Compound  Space group  Case  Functional  Remark  Surface energy γ [J/m2]
CdZnS2  Pmc21  (110) surface, 3.4 Å film  N12  doubtful: it includes the strain energy of another functional's geometry  0.22
(110)-oriented cubic NiRuSc$_{2}$ surface  Fm$\bar{3}$m  6.7 Å film  PET-OMat-S (machine-learned potential)  -  1.59